Computed values

With r2SCAN+SOC, we obtain for a neutral Ca vacancy in SrCaZn2Si2 (P-3m1) (24-atom cell) an electronic density of states near the Fermi level (within about 0.4 eV) of 0.371 states/eV per atom. Calculations on gallium replacing aluminum in hexagonal Hf-Ti-Pd-Al compound HfTiPd4Al2 (P-6m2) (1 in 8) with DFT (PBEsol) yield an electronic density of states near the Fermi level (within about 0.4 eV) of 0.602 states/eV per atom.